| Compound | Case | Functional | Elevation of S relative to its starting height at an elapsed time of 9.22 fs [angstrom] | Elevation of S relative to its starting height at an elapsed time of 19.88 fs [angstrom] | Elevation of S relative to its starting height at an elapsed time of 33.39 fs [angstrom] | Elevation of S relative to its starting height at an elapsed time of 48.54 fs [angstrom] | Elevation of S relative to its starting height at an elapsed time of 72.48 fs [angstrom] | Elevation of S relative to its starting height at an elapsed time of 106.46 fs [angstrom] |
|---|---|---|---|---|---|---|---|---|
| initially adsorbate-free Cu(110) slab with S added at an areal density of 2.8 nm⁻² | recoil ejection of S from the surface, single recoil event of 5.594 eV, outermost S knocked outward at 0° to the surface normal, 5 S-Cu bonds to the substrate, 0.72 nm² supercell at 0 K | r²SCAN molecular dynamics | 0.52 | 1.05 | 1.58 | 2.02 | 2.53 | 3.04 |